Q: What does DD-RSH-CAM give for an antimony atom occupying an indium lattice site in AlIn3As4 (P-43m, #215) (an ordered alloy)?
A: The dNN(Sb–As) at q = +2 is 2.62 Å, the Sb off-site displacement, q = +2 is 0.01 Å, the dNN(Sb–As) at q = 0 is 2.75 Å and the Sb off-site displacement, q = 0 is 0.01 Å.

Task: estimate the r2SCAN meta-GGA result for an antimony atom occupying an aluminum lattice site in aluminium arsenide (AlAs).
Answer: dNN(Sb–As) at q = 0 2.68 Å and Sb off-site displacement, q = 0 0.52 Å

Task: estimate the HSE06 hybrid DFT result for an antimony atom occupying a gallium lattice site in CuAu-I AlGaAs2 (an ordered alloy).
Answer: dNN(Sb–As) at q = +2 2.59 Å, Sb off-site displacement, q = +2 0.01 Å, dNN(Sb–As) at q = 0 2.69 Å and Sb off-site displacement, q = 0 0.26 Å

Q: What does HSE06 hybrid DFT give for an antimony atom occupying a tellurium lattice site in alpha-diarsenic tritelluride (C2/m, #12) (on the 4i site with 3 As neighbours at a mean 2.82 Å)?
A: The dNN(Sb–As) at q = +1 is 2.68 Å, the Sb off-site displacement, q = +1 is 0.51 Å, the dNN(Sb–As) at q = -1 is 2.66 Å and the Sb off-site displacement, q = -1 is 0.08 Å.